Computed values

1. Sc6AsS5 (space group No. 12): DFT (r2SCAN) average volume per atom 18 Å^3/atom
2. ZrTi3C2 (space group No. 164): PBEsol+DMFT at 600 K with a fixed double counting, paramagnetic PM-state E_gap (DMFT) 0.0 eV, mass renormalisation factor within DMFT 1.10, DMFT Sommerfeld coefficient per mole of formula units 10.5 mJ/(mol K²), largest equal-time local moment along one axis in DMFT 1.55 Bohr magnetons, largest long-lived local moment of the paramagnet along a single axis from dynamical mean-field theory 0.10 Bohr magnetons
3. ordered MgTe0.25Se0.75 (space group No. 160): hybrid DFT (HSE06) theoretical minimum vertical gap between the valence and conduction bands 2.46 eV
4. ZrSeS (space group No. 156): diffusion Monte Carlo on cohesion (with LDA's fixed nodes, against r2SCAN+rVV10) DMC correction to the cohesive energy -0.09 eV per atom
5. Mg2Cd2TeSe3 (space group No. 5): hybrid DFT (HSE06) theoretical minimum vertical gap between the valence and conduction bands 2.39 eV, theoretical band-gap energy (incl. SOC) 2.22 eV
6. Cu2NiSiO5 (space group C2/m): r2SCANh site magnetic moment (max.) 1.71 Bohr magnetons, magnetisation μ0M 0.00 T, energy of the lowest non-ferromagnetic order relative to the ferromagnetic state -2.3 meV per magnetic atom
7. Mn3InC (space group No. 221): DFT (r2SCAN) ρ 7.10 g/cm^3, energy relative to the most stable decomposition products -43 meV/atom, cohesive energy Ec 4.05 eV per atom, D(EF) 0.47 per eV per atom
8. NiTiTeO6 (space group No. 163): r2SCAN+U maximal altermagnetic spin-splitting energy 0.11 eV, energy of the lowest non-altermagnetic order relative to the lowest altermagnetic order 0.9 meV per magnetic atom